DFT results

Formula	Space group	Case	Method	DOS within ~0.4 eV of E<sub>F</sub> [states/eV per atom]
auricupride (Cu<sub>3</sub>Au)	-	Hf-on-Cu substitution, 1 in every 24 substituted	r²SCAN+SOC	0.313
delta-Sb<sub>2</sub>Te	-	Cd-on-Sb substitution (site 3 of 3), 1 in every 24 substituted	MS-PBEl	0.253
IrNb	P4/mmm, no. 123	-	r²SCAN+rVV10	0.802
WTiCN	P3, no. 143	neutral vacant Ti site (site 3 of 3), simulation box of 36 atoms	GGA-PBEsol	0.400